DFT results

Within PBEsol, Co3SiGe2 [No. 164] is found to have a net magnetization of 0.31 μ_B/atom.
Within MS-PBEl, VPtSe3Te [No. 8] (+3% biaxial strain in the (100) plane) is found to have a net magnetization of 0.17 μ_B/atom.